[PBE+D3(BJ)] ordered Hf0.2Ti0.8Se2 (P-3m1, No. 164), neutral Se vacancy (site 2 of 5), 45-atom cell, from the pure elements: formation enthalpy = 2.41 eV